{"formula": "AgCs₅O₂Te", "sg": "P4/mmm, #123", "case": "neutral Ag vacancy defect (Vac_Ag), 36-atom supercell, elemental reference states", "xc": "SevenNet-0 (machine-learned potential)", "formation energy [eV]": 1.7}
{"formula": "Ca2PtPd3Si4", "sg": "C222", "case": "Bi substituting for Si (site 3 of 3), 1 in 12", "xc": "HSE", "substitution energy [eV]": 0.8}
{"formula": "Ga₂Pt₂ScCa", "sg": "P3̄m1, #164", "case": "neutral Sc on the Pt site (Sc_Pt), 36-atom supercell, elemental reference states", "xc": "HSE", "remark": "doubtful: it includes the strain energy of another functional's geometry", "formation energy [eV]": 2.8}
{"formula": "AuGaTe2", "sg": "Ibam", "xc": "PET-OMAD-S+D3(BJ) (machine-learned potential)", "remark": "doubtful: it relaxed to a cell whose proportions differ from the given one's by over 8%", "lowest optical phonon at the zone centre (negative if imaginary) [cm⁻¹]": 31.93}
{"formula": "Mg3Pr", "sg": "Fm-3m", "xc": "r²SCAN", "net magnetic moment [μB per atom]": 0.6}
{"formula": "CuRbFCl₂", "sg": "I4/mcm, #140", "xc": "PET-MAD-S 1.6 (machine-learned potential)", "volume [Å³ per atom]": 21}
{"formula": "MoScC₂", "case": "(11-20) film, ca. 8 Å thick, in the ordered crystal's own setting, outermost Sc sites occupied by Hf", "xc": "GGA-PBEsol", "net magnetic moment [μB per atom]": 0.1}
{"formula": "Sn₂In₆Au₇", "sg": "R3, #146", "case": "Ge incorporated on the In sublattice (Ge_In) (11-fold site), site fraction 1/12", "xc": "GGA-PBEsol", "density of states within about 0.4 eV of the Fermi level [states/eV per atom]": 0.373}